With r2SCAN+rVV10, we obtain for a surface In atom (bonded to 3 As, and to N of the adsorbate; 0.2 Å below the adsorbate-free surface's top heavy atom) beside the adsorbed product of the step NH3 → NH2* + H* (NH3 dissociates at a bond to H) on InAs(110) (clean surface) (coverage 0.64 per nm²) (remark: the product may have lower forms) a length of the shortest indium–arsenic bond of 2.62 angstrom, an In-As bond length (max) of 2.77 angstrom and an In–N bond length to the adsorbate of 2.07 angstrom.